Calculations on substitutional Pd on the Hf site in monoclinic HfO2 (charge -3, spin 1/2, about C1 symmetry, nucleus: O with 2 Hf at 1.94 to 2.05 Å and 1 Pd at 2.09 Å, 2.09 Å from the atom with the most spin) with r2SCAN on HSE06 geometries yield an eQV_zz/h at the ¹⁷O nucleus of -1.56 MHz and a N↑ − N↓ in the atom's Voronoi cell of 0.047 electrons.